Calculated properties

| formula | space group | system | theory | energy relative to the P4/mmm order [meV/atom] |
|---|---|---|---|---|
| cubic As1 Sb1 Sc2 | Fd$\bar{3}$m | - | DFT-PBEsol | -49.93 |
| tetragonal Ti-Ru-Zn compound Ti$_{3}$RuZn$_{2}$ | I4/mmm | I4/mmm ordered phase, 56% dissimilar pairs | PET-OMat-S (machine-learned potential) | 32.29 |